Formula	Theory	Minimum adatom–Ni distance at the TS of the lowest-barrier hop [Å]	Adatom z coordinate at the saddle point of the easiest hop, with the clean surface's topmost atom at z = 0 [Å]	Bader charge at the saddle point of the lowest-barrier hop [e]	Magnitude of the adatom's Hirshfeld magnetic moment (spin only) at the easiest hop's transition state [Bohr magnetons]
a single Ag adatom on Ni(111) under 1.5% of biaxial tension	RPBE	2.57	2.17	0.04	0.00